Calculated properties

Compound & Space group & Case & Method & Calculated energy gap [eV] \\
\hline
scheelite-type ZrGeO$_{4}$ & - & strained +6.75% in shear between [100] and [001] & r²SCANh & 5.5 \\
Cd$_{4}$Hg$_{3}$S$_{6}$Se & R3m, rhombohedral & - & HSE06 & 0.9 \\
C$_{12}$H$_{12}$S$_{4}$ & P2$_{1}$/c, monoclinic & at 6 GPa & HSE06+D3(BJ) & 1.8 \\
Ag2CuAsTe4 & I-4 & - & EV93 & 0.0 \\